{"compound": "titanium disilicide", "space_group": "Cmcm", "system": "N trapped at a vacancy of Ti", "method": "DFT (r2SCAN)", "remark": "not checked against measurements", "common logarithm of the vacancy content per matrix atom that puts half of the N in N–vacancy complexes at 100 °C": -15.2, "common logarithm of the vacancy content per matrix atom that puts half of the N in N–vacancy complexes at 400 °C": -8.7, "common logarithm of the vacancy content per matrix atom that puts half of the N in N–vacancy complexes at 800 °C": -5.8}
{"compound": "RuTi", "space_group": "Pm-3m", "system": "N trapped at a vacancy of Ru", "method": "DFT (r2SCAN)", "remark": "not checked against measurements", "common logarithm of the vacancy content per matrix atom that puts half of the N in N–vacancy complexes at 100 °C": -23.7, "common logarithm of the vacancy content per matrix atom that puts half of the N in N–vacancy complexes at 400 °C": -13.3, "common logarithm of the vacancy content per matrix atom that puts half of the N in N–vacancy complexes at 800 °C": -8.5}